Computed values

formula  case  theory  remark  result
Pbcn HfO$_{2}$ (001) slab in vacuum (2 cation layers)  Miller indices referred to a 4.9 × 5.7 × 5.2 Å cell, clean surface  one-shot HSE06 on r²SCAN+rVV10 orbitals and geometries  not checked against measurements; the film left that phase as it relaxed, and what it became depends on the search  excess energy per surface area (mean of both faces, relative to the crystal) 1.333 J/m²; energy relative to the bulk monoclinic (P21/c) phase 1228.7 meV per cation
freestanding ZrO$_{2}$ membrane with (101) faces and 16 cation layers, derived from the polar oIII polymorph (Pca2_1)  without surface passivation, polar axis along [001], surfaces designated by the film's polarization as cut  LDA on r²SCAN+rVV10 geometries  not checked against measurements; the film left that phase as it relaxed, and what it became depends on the search  excess energy per surface area (mean of both faces, relative to the crystal) 1.977 J/m²; energy relative to the bulk monoclinic (P21/c) phase 326.0 meV per cation; vacuum level at the polarization's positive face minus that at its negative face 0.00 eV